{"compound": "In4As3P", "space_group": "P-43m", "system": "interstitial Ni", "method": "r2SCAN+rVV10, against HSE06's band edges", "donor energy level below the bottom of the conduction band [eV]": 0.13, "deepest defect transition level, from the nearer of the VBM and CBM [eV]": 0.13}
{"compound": "Ag2CdSnSeS3", "space_group": "Cm, no. 8", "system": "Pt_{Ag} center", "method": "r2SCAN+rVV10, against HSE06's band edges", "donor energy level below the bottom of the conduction band [eV]": 0.54, "EA − EV [eV]": 1.07, "deepest defect transition level, from the nearer of the VBM and CBM [eV]": 0.54, "defect emission peak energy [eV]": 0.36, "classical capture barrier [eV]": 0.15}
{"compound": "LaY3O6", "space_group": "Ia-3, no. 206", "system": "N_{i} center", "method": "r2SCAN, against HSE06's band edges", "donor energy level below the bottom of the conduction band [eV]": 3.30, "EA − EV [eV]": 2.42, "deepest defect transition level, from the nearer of the VBM and CBM [eV]": 2.42}
{"compound": "Ag2CdSnSe2S2", "space_group": "C2", "system": "interstitial Cu", "method": "a hydrogen-like model (on r2SCAN+rVV10's band mass)", "remark": "a hydrogen-like estimate", "donor energy level below the bottom of the conduction band [eV]": 0.01, "deepest defect transition level, from the nearer of the VBM and CBM [eV]": 0.01}
{"compound": "YAl7N8", "space_group": "Cm", "system": "Be on Al's site", "method": "r2SCAN, against HSE06's band edges", "donor energy level below the bottom of the conduction band [eV]": 3.13, "deepest defect transition level, from the nearer of the VBM and CBM [eV]": 1.58, "EA − EV [eV]": 1.58, "classical capture barrier [eV]": 1.08, "acceptor-related emission peak energy [eV]": 2.01}
{"compound": "tialite (Al2TiO5)", "system": "N_{O} center", "method": "r2SCAN, against HSE06's band edges", "donor energy level below the bottom of the conduction band [eV]": 2.50, "EA − EV [eV]": 2.25, "deepest defect transition level, from the nearer of the VBM and CBM [eV]": 2.25}
{"compound": "Sc2In4O9", "space_group": "P-3c1, no. 165", "system": "Li_{i} center", "method": "a hydrogen-like model (on r2SCAN's band mass)", "remark": "a hydrogen-like estimate", "donor energy level below the bottom of the conduction band [eV]": 0.02, "deepest defect transition level, from the nearer of the VBM and CBM [eV]": 0.02}
{"compound": "MgIn2SnAs4", "space_group": "I-42m", "system": "Ni on Sn's site", "method": "r2SCAN+rVV10, against HSE06's band edges", "donor energy level below the bottom of the conduction band [eV]": 0.68, "EA − EV [eV]": 0.24, "deepest defect transition level, from the nearer of the VBM and CBM [eV]": 0.24, "defect emission peak energy [eV]": 0.57, "classical capture barrier [eV]": 0.74}
{"compound": "Zn3TeSe2", "space_group": "Cc", "system": "interstitial Be", "method": "r2SCAN+rVV10, against HSE06's band edges", "donor energy level below the bottom of the conduction band [eV]": 0.62, "deepest defect transition level, from the nearer of the VBM and CBM [eV]": 0.62}
{"compound": "Sr7W4O19", "space_group": "C2/m", "system": "As on W's site", "method": "r2SCAN, against HSE06's band edges", "donor energy level below the bottom of the conduction band [eV]": 2.92, "EA − EV [eV]": 1.38, "deepest defect transition level, from the nearer of the VBM and CBM [eV]": 1.38}
{"compound": "MgGeP2", "space_group": "I-42d", "system": "V on Ge's site", "method": "r2SCAN, against HSE06's band edges", "donor energy level below the bottom of the conduction band [eV]": 1.71, "EA − EV [eV]": 1.17, "deepest defect transition level, from the nearer of the VBM and CBM [eV]": 0.94, "defect emission peak energy [eV]": 1.01, "classical capture barrier [eV]": 1.67}
{"compound": "rock-salt BaO", "space_group": "Fm-3m, no. 225", "system": "Li_{i} center", "method": "a hydrogen-like model (on r2SCAN's band mass)", "remark": "a hydrogen-like estimate", "donor energy level below the bottom of the conduction band [eV]": 0.00, "deepest defect transition level, from the nearer of the VBM and CBM [eV]": 0.00}
{"compound": "Bi4Te3Se3", "space_group": "R3m, no. 160", "system": "Mg_{i} center", "method": "a hydrogen-like model (on r2SCAN+rVV10's band mass)", "remark": "a hydrogen-like estimate", "donor energy level below the bottom of the conduction band [eV]": 0.00, "deepest defect transition level, from the nearer of the VBM and CBM [eV]": 0.00}
{"compound": "orthorhombic Sc2Mo3O12", "system": "Li_{i} center", "method": "r2SCAN, against HSE06's band edges", "donor energy level below the bottom of the conduction band [eV]": 1.15, "deepest defect transition level, from the nearer of the VBM and CBM [eV]": 1.15}
{"compound": "Mg2SeS", "space_group": "P-4m2, no. 115", "system": "O_{i} center", "method": "r2SCAN, against HSE06's band edges", "donor energy level below the bottom of the conduction band [eV]": 3.22, "deepest defect transition level, from the nearer of the VBM and CBM [eV]": 1.90}
{"compound": "Ba3Y2O6", "space_group": "I4/mmm, no. 139", "system": "Co_{Y} center", "method": "r2SCAN, against HSE06's band edges", "donor energy level below the bottom of the conduction band [eV]": 2.57, "EA − EV [eV]": 2.20, "deepest defect transition level, from the nearer of the VBM and CBM [eV]": 1.78, "defect emission peak energy [eV]": 1.09, "classical capture barrier [eV]": 0.27}
{"compound": "Bi2ZrO5", "space_group": "Pnma, no. 62", "system": "Cu_{i} center", "method": "r2SCAN, against HSE06's band edges", "donor energy level below the bottom of the conduction band [eV]": 0.13, "EA − EV [eV]": 2.27, "deepest defect transition level, from the nearer of the VBM and CBM [eV]": 0.42}
{"compound": "WO3", "space_group": "Pbcm, no. 57", "system": "As_{W} center", "method": "r2SCAN, against HSE06's band edges", "donor energy level below the bottom of the conduction band [eV]": 1.65, "EA − EV [eV]": 1.25, "deepest defect transition level, from the nearer of the VBM and CBM [eV]": 1.25, "defect emission peak energy [eV]": 0.58, "classical capture barrier [eV]": 0.06}
{"compound": "In4Sn3O12", "space_group": "P-1, no. 2", "system": "Mg_{i} center", "method": "a hydrogen-like model (on r2SCAN's band mass)", "remark": "a hydrogen-like estimate", "donor energy level below the bottom of the conduction band [eV]": 0.01, "deepest defect transition level, from the nearer of the VBM and CBM [eV]": 0.04}
{"compound": "Zn3TeS2", "space_group": "Cc, no. 9", "system": "Cl_{S} center", "method": "r2SCAN, against HSE06's band edges", "donor energy level below the bottom of the conduction band [eV]": 0.33, "EA − EV [eV]": 2.25, "deepest defect transition level, from the nearer of the VBM and CBM [eV]": 0.33}
{"compound": "MgHg4Se5", "space_group": "I-4m2, no. 119", "system": "Li_{i} center", "method": "a hydrogen-like model (on r2SCAN+rVV10's band mass)", "remark": "a hydrogen-like estimate", "donor energy level below the bottom of the conduction band [eV]": 0.00, "deepest defect transition level, from the nearer of the VBM and CBM [eV]": 0.00}
{"compound": "Al2SnO5", "space_group": "Cmcm, no. 63", "system": "C_{i} center", "method": "r2SCAN, against HSE06's band edges", "donor energy level below the bottom of the conduction band [eV]": 1.20, "EA − EV [eV]": 4.00, "deepest defect transition level, from the nearer of the VBM and CBM [eV]": 2.46}
{"compound": "monoclinic ZrO2", "space_group": "P21/c", "system": "Ta on Zr's site", "method": "r2SCAN, against HSE06's band edges", "donor energy level below the bottom of the conduction band [eV]": 0.90, "deepest defect transition level, from the nearer of the VBM and CBM [eV]": 0.90}
{"compound": "BaTi5O11", "space_group": "P2_1/c, no. 14", "system": "Na_{i} center", "method": "r2SCAN, against HSE06's band edges", "donor energy level below the bottom of the conduction band [eV]": 0.43, "deepest defect transition level, from the nearer of the VBM and CBM [eV]": 0.43}